At the r²SCAN level, ScHfCu2Ge2 [P3m1] shows an elastic tensor component C11 of 241 GPa, an elastic tensor component C12 of 85.6 GPa, an elastic tensor component C13 of 78.8 GPa, an elastic tensor component C33 of 176 GPa, an elastic tensor component C44 of 87.7 GPa and an elastic tensor component C14 of 1.2 GPa. At the r²SCAN level, LaTaO4 [Cmc21] shows an elastic tensor component C44 of 58.3 GPa, an elastic tensor component C55 of 105 GPa and an elastic tensor component C66 of 57.9 GPa. According to r2SCAN+rVV10, Na2SrPaS4 (sodium strontium protactinium sulfide) [I-4m2] has a shortest Pa–S bond length of 2.67 Å, a shortest Na–S bond length of 2.85 Å and a shortest Sr–S bond length of 2.87 Å. At the r²SCAN level, CoRu4Ir4 [I4/mmm] shows a volume-normalised absorption cross-section of a small spherical particle in water over 400–700 nm of 6.5 μm²/μm³ and a volume-normalised absorption cross-section of a small spherical particle in water over 700–1350 nm of 1.8 μm²/μm³.